{"compound": "Li6NI3", "space_group": "I4/m", "method": "PBEsol+D3(BJ)", "orientationally averaged effective hole mass (harmonic average) [m_e]": 1.167}
{"compound": "InGaSe3", "system": "nanosheet, uniaxial strain εyy = +2%, y in-plane and ⊥ shortest lattice vector", "method": "PBE", "remark": "doubtful", "electron affinity χ [eV]": 5.85}
{"compound": "D03 Cu3Al", "method": "LDA", "lattice constant a [Å]": 5.711, "density [g/cc]": 7.758, "⟨dNN⟩ [Å]": 2.473, "experiment": "a = 5.832 Å (Fe3Al type (D0_3))"}
{"compound": "Li2Cd2NAs", "space_group": "R3m", "method": "PET-OMat-S (machine-learned potential)", "second-order elastic constant C11 [GPa]": 43.11, "second-order elastic constant C12 [GPa]": 89.25, "second-order elastic constant C13 [GPa]": 35.37, "second-order elastic constant C33 [GPa]": 119.7, "second-order elastic constant C44 [GPa]": 30.43}